Computed values

DFT-r2SCAN predicts that an interstitial Ne atom in orthorhombic ditungsten carbide has a binding energy of one added Ne atom of -7.29 eV, a volume that one added Ne atom takes up of 11.1 Å³ and a change of the cell's net moment with one Ne atom added of 0.00 μB. DFT-r2SCAN gives an interstitial Ne atom in Y4CoGa12 in Im-3m (remark: with one Ga atom pushed out of its site, with the framework broken) a binding energy of one added Ne atom of -3.66 eV. DFT-r2SCAN gives an interstitial Ne atom in CaF2-type cobalt disilicide a binding energy of one added Ne atom of -5.09 eV, a volume that one added Ne atom takes up of 11.2 Å³ and a change of the cell's net moment with one Ne atom added of 0.00 μB. DFT-r2SCAN predicts that an interstitial Ne atom in Mg2Pt6B in P4/mmm has a binding energy of one added Ne atom of -2.89 eV, a volume that one added Ne atom takes up of 13.5 Å³ and a change of the cell's net moment with one Ne atom added of 0.00 μB. DFT-r2SCAN gives an interstitial Ne atom in ScSi3 in Cmcm (remark: with the framework broken) a binding energy of one added Ne atom of -2.29 eV. r2SCAN+rVV10 predicts that an interstitial Ne atom in Zn3Te2Se in Cc has a binding energy of one added Ne atom of -0.95 eV, a volume that one added Ne atom takes up of 10.6 Å³ and a change of the cell's net moment with one Ne atom added of 0.00 μB. DFT-r2SCAN predicts that an interstitial Ne atom in platinum pernitride in Pa-3 has a binding energy of one added Ne atom of -9.50 eV, a volume that one added Ne atom takes up of 13.8 Å³ and a change of the cell's net moment with one Ne atom added of 0.00 μB. DFT-r2SCAN predicts that an interstitial Ne atom in cobalt carbodiimide in P63/mmc has a binding energy of one added Ne atom of -2.89 eV, a volume that one added Ne atom takes up of 13.6 Å³ and a change of the cell's net moment with one Ne atom added of 0.00 μB.